Ga3In3S3Te2Se (space group P31m); LDA; ΔEf: -0.44 eV per atom
disodium diselenide (NaSe) (space group Immm); PET-MAD-S 1.6 (machine-learned potential); ΔEf: -0.93 eV per atom; vs measured: NaSe (P-62m): formation enthalpy -46.4 kcal/mol, or -1.01 eV/atom (298 K)
Cr2MoFe (space group Fm-3m); MACE-MPA-0 (machine-learned potential) (remark: not the ground state); ΔEf: 0.16 eV per atom
Sn3CoY2 (space group Cm); N12; ΔEf: -0.65 eV per atom